crystal  symmetry  system  functional  E_strain [meV atom⁻¹]  mean in-plane normal stress in the tension-positive convention [GPa]
ScZnGaO4  R3m  +1.2% biaxial strain in the (0001) plane  DFT-PBEsol  2.649  3.297